First-principles data

LuSBr (#59) by r²SCAN -> volume per atom 29.3 Å³ per atom
La3CuSnS7 (P63) by r²SCAN -> crystallographic density D<sub>x</sub> 4.82 g/cm3, decomposition energy (negative if stable) -38 meV per atom, atomisation energy per atom 5.09 eV atom⁻¹ [experiment: density = 4.922 g/cm³ (hexagonal, calculated from X-ray cell)]
AlPtNb<sub>2</sub> (#216) by r²SCAN -> volume per atom 16.4 Å³ per atom
Ga<sub>2</sub>Tm<sub>3</sub>Ge<sub>3</sub> (#63) by r²SCAN -> volume per atom 19.9 Å³ per atom
Pb<sub>5</sub>Ca<sub>2</sub>Sb (#123) by r2SCAN, for the best-conducting or the mean polarisation -> ħω_p of the lowest plasmon (most conductive polarisation or polarisation average) 12.82 eV
CuCl (P-3m1), temperature: 600, doping: 21 by r2SCAN's bands with HSE06's correction to the gap (with spin-orbit coupling) -> calculated band gap (+) or band overlap (−) with spin–orbit coupling 2.72 eV
YLiI<sub>3</sub> (#182) by r2SCAN+rVV10 -> E<sub>f</sub> -1.36 eV atom⁻¹
SbCl<sub>3</sub> (#194) by r2SCAN+rVV10 -> volume per atom 31.5 Å³ per atom
ordered KI<sub>1.5</sub>Br<sub>0.5</sub> (#12) by r2SCAN+rVV10 -> volume per atom 42.6 Å³ per atom
Zr5C3S (P63mc) by r²SCAN -> crystallographic density D<sub>x</sub> 6.19 g/cm3, decomposition energy (negative if stable) 23 meV per atom, atomisation energy per atom 7.19 eV atom⁻¹, N(E<sub>F</sub>) 0.28 per eV per atom
ZrO<sub>2</sub> (#137), temperature: 300 by Boltzmann equation in PET-OMAD (on a structure that the potential relaxed and DFT didn't) -> Λ<sub>50</sub> at 300 K (phonon BTE, MLIP) 3.2 nm
CuNaO (#139) by r²SCAN -> crystallographic density D<sub>x</sub> 3.81 g/cm3, decomposition energy (negative if stable) -50 meV per atom, atomisation energy per atom 3.71 eV atom⁻¹
Ca<sub>2</sub>LiSi<sub>3</sub> (#69) by r2SCAN, from the optical spectrum -> plasma frequency of the conduction electrons 1.86 eV
AgI<sub>3</sub> (#187) by r²SCAN -> crystallographic density D<sub>x</sub> 4.18 g/cm3, decomposition energy (negative if stable) 107 meV per atom, atomisation energy per atom 1.71 eV atom⁻¹
Zn<sub>5</sub>CdSr<sub>3</sub>O<sub>9</sub> (#9) by DD-r2SCANH with spin-orbit coupling -> calculated band-gap energy 4.03 eV
ordered TlBr<sub>0.5</sub>Cl<sub>0.5</sub> (#225) by r2SCAN+rVV10 -> static dielectric constant κ 39.7
Ga<sub>3</sub>ZnAs<sub>4</sub> (#215) by r²SCAN -> volume per atom 22.6 Å³ per atom
Ba<sub>2</sub>Li<sub>3</sub>F<sub>7</sub> (#113) by r²SCAN -> hydrostatic piezoelectric coefficient d<sub>h</sub> 0.0 pC/N, maximum shear-mode piezoelectric charge coefficient 5.7 pC/N, maximum thickness-shear mode (TSM) coupling k² 1.0 %
orthorhombic Ba<sub>2</sub>SiO<sub>4</sub> (#62) by r²SCAN -> net magnetization 0.00 μB per atom
CsIClF (#160) by r²SCAN -> volume per atom 32.9 Å³ per atom
InPd<sub>4</sub>NaSi (#123) by phonons alone in PBEsol, at 300 K -> electronic mean free path ℓ at T = 300 K 24.2 nm
Ra<sub>2</sub>IBrF<sub>2</sub> (#129) by r²SCAN -> net magnetization 0.00 μB per atom
baddeleyite-type LuOF by r²SCAN -> E<sub>f</sub> -4.15 eV atom⁻¹
Li2Sn2Te3 (R-3m) by an independent-particle absorption spectrum (r2SCAN+rVV10, shifted to HSE06's gap) -> birefringence at a wavelength of 589 nm 0.565, refractive index at 589 nm 5.83, calculated blueshift of the optical absorption onset from the electronic band gap 0.27 eV
CaTa2O6 (P-31m) by r²SCAN -> calculated min. direct gap 4.76 eV
AlB2-type AgB<sub>2</sub> by PBEsol -> E<sub>f</sub> 0.52 eV atom⁻¹
PdVS2 (P63/mmc) by r²SCAN -> width of the hyperbolic energy window 0.00 eV, CIELAB chroma 6, lightness in CIE L*a*b* colour space 69, CIELAB a* 1, CIE b* -5, lowest of the three principal plasma energies 2.11 eV
PdZr<sub>2</sub> (#140) by anisotropic Eliashberg theory in PBEsol -> superconducting critical temperature T<sub>c</sub> (anisotropic Migdal–Eliashberg) 5.6 K
Na3TlF6 (R3) by HSE06 -> calculated band-gap energy 5.49 eV
Cd<sub>2</sub>PtSr (#63) by r²SCAN -> crystallographic density D<sub>x</sub> 8.78 g/cm3, decomposition energy (negative if stable) -15 meV per atom, atomisation energy per atom 3.01 eV atom⁻¹, N(E<sub>F</sub>) 0.50 per eV per atom
ordered SrI<sub>1.5</sub>Br<sub>0.5</sub> (#26) by r2SCAN+rVV10 -> E<sub>f</sub> -2.05 eV atom⁻¹
Ir<sub>2</sub>AgS<sub>4</sub> (#10) by r²SCAN -> volume per atom 22.1 Å³ per atom